Computed values

When tetragonal intermetallic Ag<sub>8</sub>Ga (I4/mmm) is calculated with SevenNet-l3i5 (machine-learned potential), the elastic constant C<sub>44</sub> is 19.80 GPa, the ν<sub>VRH</sub> is 0.413, the isotropic aggregate V<sub>P</sub> is 3.329 km/s, the transverse wave speed c<sub>T</sub> in a polycrystalline solid is 1.281 km/s and the Debye temperature (elastic) is 165.5 K.

We ran r2SCAN on rhombohedral francium osmium fluoride (FrOsF<sub>6</sub>) (R-3m) (+2% isotropic strain within the (10-10) plane) and found that its magnetization M is 0.38 Bohr magnetons per atom.

We ran HSE06 on trigonal Hf<sub>2</sub>TiSiC<sub>4</sub> (P3m1) (under an applied pressure of 4 GPa) and found that its ΔV/V<sub>0</sub> is -2.229 %.

We ran r2SCAN on LuTaO4 (C2/m) and found that its unit cell dimension a is 13.30 angstrom, its lattice parameter b is 3.948 angstrom, its c-axis length is 7.030 angstrom, its ρ<sub>calc</sub> is 7.890 g/cm³, its nearest-neighbor distance averaged over all atoms is 1.959 angstrom and its interaxial angle β in the conventional cell is 106.7 °. As measured, LuTaO4 (phase not stated) has a density of 9.75 g/cm³.